{"compound": "CuZn2AlS4", "space_group": "Pmn2_1, #31", "system": "Ni_Cu", "method": "r2SCAN, against HSE06's band edges", "donor depth below E_c [eV]": 2.19, "defect acceptor level above the valence band edge [eV]": 2.55, "depth of the deepest CTL from the closest band edge [eV]": 1.02, "acceptor PL peak energy [eV]": 1.98, "classical energy barrier to non-radiative capture at the defect [eV]": 4.68}
{"compound": "BaB2C2", "space_group": "P4/mbm, #127", "method": "r2SCAN", "bulk modulus B [GPa]": 127}
{"compound": "KGeTaO5", "space_group": "P21/c", "method": "r2SCAN", "heat of formation [eV/atom]": -2.52}
{"compound": "Mn7Ge2Si", "space_group": "I4/mmm, #139", "method": "r2SCAN", "density ρ [g cm⁻³]": 6.84, "energy above the convex hull of competing phases [meV/atom]": 2, "cohesive energy (E_coh) [eV/atom]": 3.72, "N(E_F) [per eV per atom]": 0.38}
{"compound": "Mg2GaSbO6", "space_group": "R3", "method": "r2SCAN+rVV10", "bulk modulus B [GPa]": 174}
{"compound": "MnWO4", "space_group": "C2/m, #12", "method": "r2SCAN+U", "density ρ [g cm⁻³]": 5.76, "energy above the convex hull of competing phases [meV/atom]": 67, "experiment": "MnWO4 (huebnerite, P2/c): density = 7.2 g/cm³ (mineral, from specific gravity)"}
{"compound": "CuZnSiP5", "space_group": "I-4, #82", "method": "r2SCAN", "density ρ [g cm⁻³]": 3.61, "energy above the convex hull of competing phases [meV/atom]": 46, "cohesive energy (E_coh) [eV/atom]": 3.61}
{"compound": "Sn", "space_group": "Ia-3", "method": "r2SCAN+rVV10", "bulk modulus B [GPa]": 44, "experiment": "Sn (β, I41/amd): bulk modulus = 58.2 GPa (293 K)"}
{"compound": "Sr2Al2S5", "space_group": "C2/c, #15", "method": "HSE06", "heat of formation [eV/atom]": -1.75}
{"compound": "LiCuHgSiS4", "space_group": "I-4, #82", "system": "Ni_Cu", "method": "the study of a defect (r2SCAN, against HSE06's band edges)", "E_f(defect) at E_F = (E_V + E_C)/2 for the most favorable chemical potentials [eV]": 0.58}
{"compound": "HfZrGe2SbTe", "space_group": "P4/nmm, #129", "method": "r2SCAN+rVV10", "volume [Å³ per atom]": 21.1}
{"compound": "Cu14MgHg6In13BS35", "space_group": "P1", "method": "r2SCANh", "magnetization M [μB/atom]": 0.00}